Simulation summary

At the r²SCAN with HSE06 band edges level, a germanium substitutional on arsenic in skutterudite IrAs₃ (under the most favorable growth conditions for the defect) (remark: Its formation energy is below zero at every Fermi level, so either the crystal takes up this defect in bulk, or a competing phase that would limit it isn't listed) shows a defect formation energy at mid-gap of -0.59 eV. According to HSE06, a silicon substitutional on zirconium complexed with a tantalum substitutional on zirconium in monoclinic ZrO₂ [No. 14] has a metastable ε(0/+) − Ev of 4.73 eV, a metastable Ec − ε(0/+) of 0.48 eV, a metastable ε(-/0) − Ev of 4.65 eV and a metastable Ec − ε(-/0) of 0.55 eV. According to HSE06, a selenium antisite on the antimony site in monoclinic SbAs₃Se₆ [No. 11] has an ε(-/+) − Ev of 0.20 eV and an Ec − ε(-/+) of 0.74 eV. At the HSE06 level, an aluminum substitutional on zirconium in cubic Mg₆ZrO₈ [No. 225] (remark: further charges may be stable; The perfect crystal gains by a distortion that a defect or a carrier set off in another calculation, so it is probably unstable at 0 K, and these numbers are for the undistorted form) shows an ε(0/+) − Ev of 0.31 eV, an Ec − ε(0/+) of 5.90 eV, an ε(-/0) − Ev of 0.76 eV and an Ec − ε(-/0) of 5.45 eV. At the HSE06 level, a magnesium substitutional on neodymium in tetragonal Na₅Nd₄Si₄O₁₆F [No. 82] (remark: further charges may be stable; 4f levels left out) shows an ε(-/0) − Ev of 1.03 eV and an Ec − ε(-/0) of 5.29 eV. According to r2SCAN, a random mixed crystal of GdAl₀.₂₅Sc₀.₇₅O₃ [No. 62] has an E_form of -3.73 eV atom⁻¹. According to HSE06, F on O's site next to a vacancy of Hf in HfSiO4 [I41/amd] (remark: F_O–v_Hf(-5) has rearranged away from the named sites; the host may rearrange around F_O–v_Hf(-5); F_O–v_Hf(-5) may not be converged; shallow levels aren't counted) has a minimum stable defect charge q of -5 e. At the r²SCAN with HSE06 band edges level, a magnesium substitutional on yttrium in monoclinic Y₄Ga₂O₉ [No. 14] (4e site, x = 0.27, y = 0.1, z = 0.8, in the growth limit that most favours the defect) shows a ΔEf(q = +2) with the Fermi energy at the VBM of 1.59 eV, a ΔEf(q = 0) with the Fermi energy at the VBM of 2.12 eV and a ΔEf(q = -1) with the Fermi energy at the VBM of 3.46 eV.